Calculated properties

B3LYP-D4/C-PCM with 12 explicit outer waters run on aqueous-phase [TeO(HO2)3(OH)2]−, octahedral, singlet, ligand bound by 3 O, protonated at O ×3; ligand, in any protonation state: peroxide finished: Te–O(ligand) distance (mean) = 2.078 angstrom, mean Te–O(oxido) bond length = 1.879 angstrom, average Te–O(hydroxide) bond length = 1.971 angstrom, number of hydrogen bonds accepted from the solute by outer-shell water molecules = 4, nHB accepted from outer-shell waters = 7